First-principles data

We ran DFT (PBEsol) on GaPt2Sb (#31) (under biaxial strain of +2.4% in the (001) plane, other dimensions fixed) and found that its DOS within ~0.2 eV of E_F is 0.279 states/eV per atom, its E_strain is 19.90 meV atom⁻¹ and its mean in-plane stress σ_∥ (positive = tensile) is 7.143 GPa.
When Bi3Ni4Sb (#187) (using the Pd4Bi3Sb cell parameters) is calculated with DFT (PBE), the DOS within ~0.2 eV of E_F is 0.817 states/eV per atom.
As measured, GeS (Pnma) has a band gap of 1.77 eV (298 K). When orthorhombic GeS (#62) is calculated with GW (G0W0 from PBEsol), the theoretical electronic band gap is 1.4 eV.
When Al2PAs (#160) ((0001) in-plane biaxial strain of -0.5%) is calculated with SevenNet-l3i5 (machine-learned potential), the E_strain is 0.608 meV atom⁻¹ and the mean in-plane stress σ_∥ (positive = tensile) is -0.866 GPa.